According to DFT (PBE), Ti2SbTe2 [R-3m] has a calculated density of 6.04 g/cc, a formation energy ΔEcp relative to the most competing phases of 91 meV atom⁻¹, a cohesion energy of 4.17 eV atom⁻¹ and a total density of states (TDOS) at EF of 0.63 per eV per atom.
At the r2SCAN meta-GGA level, baddeleyite-type ScOF shows a calculated density of 3.87 g/cc, a formation energy ΔEcp relative to the most competing phases of -42 meV atom⁻¹ and a cohesion energy of 6.66 eV atom⁻¹.
At the r2SCAN meta-GGA level, VNi2Be [P4/mmm] shows a calculated density of 7.28 g/cc, a cohesion energy of 4.78 eV atom⁻¹ and a total density of states (TDOS) at EF of 0.575 per eV per atom.
At the r2SCAN meta-GGA level, Ta3Ru [Pm-3n] shows a calculated density of 15.80 g/cc, a cohesion energy of 7.84 eV atom⁻¹ and a total density of states (TDOS) at EF of 0.64 per eV per atom.
According to r2SCAN+rVV10, trigonal HgB2O3F2 [P31m] has a calculated density of 6.83 g/cc, a formation energy ΔEcp relative to the most competing phases of 6 meV atom⁻¹ and a cohesion energy of 5.20 eV atom⁻¹.
According to r2SCAN+rVV10, orthorhombic (NH4)2B4O7 [Fdd2] has a calculated density of 1.81 g/cc, a formation energy ΔEcp relative to the most competing phases of 26 meV atom⁻¹ and a cohesion energy of 5.05 eV atom⁻¹.
At the r2SCAN+D4 level, triclinic C2H5S2Cl9 [P1] shows a calculated density of 1.77 g/cc and a formation energy ΔEcp relative to the most competing phases of 138 meV atom⁻¹.
At the r2SCAN meta-GGA level, triclinic Y13Rh4Sb9Te4 [P-1] shows a calculated density of 6.33 g/cc, a formation energy ΔEcp relative to the most competing phases of 44 meV atom⁻¹, a cohesion energy of 4.89 eV atom⁻¹ and a total density of states (TDOS) at EF of 0.11 per eV per atom.